[TASK on r2SCAN+rVV10 geometries] RuAl(110)/FE-Hf₀.₅Zr₀.₅O₂(001) (Pca2_1)/RuAl(110) junction at zero bias (short circuit), 8 cation planes thick, ordered alloy, CsCl-type RuAl strained to fit the film, abrupt single-domain model, polarization counted from cubic fluorite, with 1/2 N added for each outermost cation at its top interface, polarized toward the top interface (remark: the same calculation in HSE06 missed its lab check): electron barrier Φe at the interface with negative bound polarization charge = 1.95 eV, Schottky barrier for electrons ΦBn (P toward the contact) = 1.70 eV, Schottky barrier for holes ΦBp (P away from the contact) = 3.40 eV, hole barrier height for polarization directed toward the interface = 3.65 eV
[r2SCAN molecular dynamics] initially adsorbate-free p(2×2) asymmetric-dimer Si(100) slab with F added at an areal density of 13.5 nm⁻², one impact of a neutral 50 eV Ar atom, incident along the normal, on a line that passes 1.99 Å from F 0.9 Å above the top and 1.23 Å from F 0.2 Å below the top, slab at 0 K (remark: one trajectory, not a mean): kinetic energy of the remaining atoms at the end of the simulation (700 fs) = 7.59 eV, potential energy change at the end of the simulation (700 fs) = 13.84 eV, energy dissipated by the damping representing the surrounding solid by the end of the 700 fs run = 27.54 eV
[HSE06 on r2SCAN geometries] zinc telluride (F4̄3m, No. 216), Cd on Zn's site at the Te core of the 30° Shockley partial, Burgers vector 1/6⟨112⟩, line along ⟨110⟩, glide plane (111), lowest core structure found, one defect per 17.3 Å of line (remark: the same calculation in r2SCAN missed its lab check in Si): defect–dislocation binding energy at EF = EV + 0.5 eV, positive for attraction = 0.56 eV, defect–dislocation binding energy at EF = EV + 2.08 eV, positive for attraction = 0.17 eV
[transition-state theory on PBEsol] F adatom on Ru(101̄0) (remark: the same calculation in r2SCAN+rVV10 missed its lab check on barriers; only a scale, as the barrier is under 3 kT): per-path rate constant for hopping in the lowest-barrier direction at 250 °C = 4.5e+11 s⁻¹, per-path rate constant for hopping in the lowest-barrier direction at 400 °C = 8e+11 s⁻¹